compound; space group; case; functional; result
BaPdGe3; I4mm; -; TM; D(E) averaged from about 0.2 eV below to about 0.2 eV above E_F 0.381 states/eV per atom
BiZr; P2₁3, No. 198; (001)-oriented surface, 11.5 Å film; DFT (r2SCAN); D(E) averaged from about 0.4 eV below to about 0.4 eV above E_F 0.598 states/eV per atom